According to r2SCAN+rVV10, a shorted capacitor of polar (Pca21) Hf0.5Zr0.5O2 (001) between W(110) electrodes (8 cation planes thick, ordered alloy, bcc W strained to fit the film, abrupt single-domain model, polarization counted from cubic fluorite, polarized from bottom to top, with one added H atom between cation planes 5 and 6 from the bottom, one per 79 Å², neutral cell, planes counted from the interface that the polarization points away from) (remark: not checked against measurements) has an average atoms-in-molecules (AIM) charge per cation in cation layer 7 of 2.66 e and an average atoms-in-molecules (AIM) charge per cation in cation layer 8 of 2.25 e. At the r2SCAN+rVV10 level, a shorted capacitor of wurtzite Al0.67Sc0.33N (0001) between Pt(111) electrodes (8 cation planes thick, ordered alloy with zigzag chains of the rarer cation, fcc Pt strained to fit the film, abrupt single-domain model, polarized from bottom to top, with one added N atom in the bottom electrode, one per 55 Å², neutral cell, planes counted from the interface that the polarization points away from) (remark: not checked against measurements) shows an average atoms-in-molecules (AIM) charge per cation in cation layer 7 of 2.23 e and an average atoms-in-molecules (AIM) charge per cation in cation layer 8 of 2.19 e. According to r2SCAN+rVV10, the Ir(111)/wz-Ga₀.₆₇Sc₀.₃₃N(0001)/Ir(111) heterostructure under short-circuit conditions (single-domain ordered alloy film of 8 cation planes, less abundant cation in zigzag chains, atomically sharp contacts to fcc iridium strained to the film, first plane at the interface P points away from) (remark: not checked against measurements) has an average atoms-in-molecules (AIM) charge per cation in cation layer 7 of 1.69 e and an average atoms-in-molecules (AIM) charge per cation in cation layer 8 of 1.55 e. According to r2SCAN+rVV10, an MFM capacitor of o-phase (Pca21) Hf₀.₅Zr₀.₅O₂ (001) with its ZrN(001) top and bottom electrodes shorted (8 cation planes thick, ordered alloy, rock-salt ZrN strained to fit the film, abrupt single-domain model, polarization counted from cubic fluorite, polarized from bottom to top, with one O moved from the film's outermost layer into the electrode at the bottom interface, one per 53 Å², neutral cell, planes counted from the interface that the polarization points away from) (remark: not checked against measurements; the defect may be spread over several sites) has an average atoms-in-molecules (AIM) charge per cation in cation layer 7 of 2.65 e and an average atoms-in-molecules (AIM) charge per cation in cation layer 8 of 2.38 e.